Simulation summary

1. Nb4VC2N3 [P3m1], point defect Fe_V, 1 out of 4: r2SCAN meta-GGA unit-cell parameter a 2.952 Å, lattice constant c 14.08 Å, doped-site bond distance d_avg, averaged over the 6 nearest neighbours 2.147 Å, volume change per atom -0.494 %
2. Ga3PAsSb [Cmc2_1]: WC (remark: doubtful: it includes the strain energy of another functional's geometry) formation enthalpy -0.24 eV atom⁻¹
3. La2Pt4CuSi3 [C222], point defect Ru_Pt (site 1 of 3), 1 out of 12: r2SCAN+rVV10 electronic DOS in a window of about ±0.4 eV centered on the Fermi energy 0.465 states/eV per atom
4. LiN3 (lithium azide) [R-3m], (11-20) surface, 4.9 Å thin film: WC (remark: doubtful: it includes the strain energy of another functional's geometry) specific surface energy 0.26 J/m^2